DFT results

* Sc₄MgRu₃ (P4/mmm, tetragonal): r²SCAN formation enthalpy -0.51 eV atom⁻¹
* Pt₉AgGa₂ (P4/mmm, tetragonal): r²SCAN DOS at the Fermi level 0.94 per eV per atom
* Cs₂PdIrO₄ (Amm2, orthorhombic): r²SCAN nearest-neighbour bond length d(Ir–O) 1.91 angstrom, nearest-neighbour bond length d(Pd–O) 2.01 angstrom, nearest-neighbour bond length d(Cs–O) 2.96 angstrom
* NbCoRuSn (F-43m, cubic): r2SCAN shifted to the HSE06 gap α at 589 nm (direct transitions only) 33 per μm, ideal solar cell efficiency for a 0.5 μm thick absorber with direct absorption only 7.6 %
* YHfCu₂ (P4/mmm, tetragonal): r²SCAN mean Y Bader volume 16.8 Å3, mean Hf Bader volume 15.2 Å3, mean Cu Bader volume 21.4 Å3
* LaPtAsO (P4/nmm, tetragonal): r²SCAN formation enthalpy -2.04 eV atom⁻¹
* vanadium pentafluoride (P2₁, monoclinic): r2SCAN+rVV10 shifted to the HSE06 gap 589 nm index of refraction with vibration direction nearly normal to (001) 1.75, n(589 nm) at 3° from the a axis 1.78, RI at 589 nm (along b) 1.84
* PbHfGe2O7 (C2): r2SCAN shifted to the HSE06 gap direct absorption edge (α = 1 μm⁻¹) 4.86 eV, calculated energy difference ΔE (absorption onset minus band gap) 0.05 eV, direct absorption edge (α = 10 μm⁻¹) 5.29 eV, α at 589 nm (direct transitions only) 0.00 per μm, ideal solar cell efficiency for a 0.5 μm thick absorber with direct absorption only 0.0 %
* Ca₄Au₅Ga₃ (Cm, monoclinic): r²SCAN nearest-neighbour bond length d(Au–Ga) 2.57 angstrom, nearest-neighbour bond length d(Ca–Au) 3.05 angstrom, nearest-neighbour bond length d(Ca–Ga) 3.12 angstrom
* ScMnPt₂ (I4/mmm, tetragonal): r²SCAN formation enthalpy -1.01 eV atom⁻¹
* BaCu₂Sb₂ (I4/mmm, tetragonal): r²SCAN nearest-neighbour bond length d(Cu–Sb) 2.65 angstrom, nearest-neighbour bond length d(Ba–Sb) 3.62 angstrom
* Pd₂ZrTe₃ (P2₁/m, monoclinic): r2SCAN+rVV10 Pd 4d orbital occupancy per atom 9.3, mean energy of the filled palladium 4d states measured from the Fermi level -3.06 eV, Zr 4d orbital occupancy per atom 3.0, mean energy of the filled zirconium 4d states measured from the Fermi level -2.31 eV, Te 5s orbital occupancy per atom 1.8, mean energy of the filled tellurium 5s states measured from the Fermi level -11.24 eV
* RbBa₂AcF₈ (I-4m2, tetragonal): r²SCAN formation energy relative to the convex hull 11 meV per atom, E_coh per atom 5.38 eV atom⁻¹, density ρ 5.21 g/cm3, ΔEf with SOC -4.096 eV atom⁻¹
* Hf₃ZrN₄ (Pm-3m, cubic): r²SCAN V/N 11.7 Å³ per atom
* Cs₂AsOF₅ (I4mm, tetragonal): r²SCAN G 6.4 GPa, tensile modulus 17.3 GPa, Poisson's ratio (μ) 0.34, density ρ 4.08 g/cm3, bulk modulus under hydrostatic loading 18.2 GPa, universal anisotropy 0.03
* Mg₂Ga₂Se₄S (P-3m1, trigonal): r2SCAN+rVV10 V/N 22.5 Å³ per atom
* Fr2KInF6 (Fm-3m): r2SCAN shifted to the HSE06 gap n∞ 1.52, high-frequency dielectric constant 2.32, RI at 589 nm 1.53, νd 83, direct absorption edge (α = 1 μm⁻¹) 7.78 eV, calculated energy difference ΔE (absorption onset minus band gap) 0.23 eV
* hydrogen sulfide (I4₁/acd, tetragonal): r2SCAN+rVV10 average partial charge on hydrogen by Bader partitioning 0.01 e, average partial charge on sulfur by Bader partitioning -0.01 e
* Ti₄FePt₅ (P4/mmm, tetragonal): r²SCAN DOS at the Fermi level (SOC included) 0.82 per eV per atom, cohesive energy including spin-orbit coupling 5.70 eV atom⁻¹
* MgCdPu₂O₈ (Cmmm, orthorhombic): r2SCAN shifted to the HSE06 gap refractive index na at 589 nm 2.42, RI at 589 nm (along b) 2.06, n (E ∥ c, λ = 589 nm) 4.09
* WMo₂NiB₃ (Cmcm, orthorhombic): r²SCAN V/N 10.2 Å³ per atom
* K₂HgHCl₅ (Cmc2₁, orthorhombic): r2SCAN+rVV10 V/N 25.0 Å³ per atom
* CsVP₂O₇ (P2₁/c, monoclinic): r2SCAN+U ratio of bulk to shear moduli (K/G) 1.46, P-wave velocity VP 5.66 km/s, transverse elastic wave velocity vt 3.39 km/s, average sound velocity 3.75 km/s, θD 460 K, minimum phonon thermal conductivity 1.2 W m-1 K-1
* Ta₇Mn₆ (R-3m, rhombohedral): r²SCAN ρλ along the worst axis 27.3 ×10⁻¹⁶ Ω m²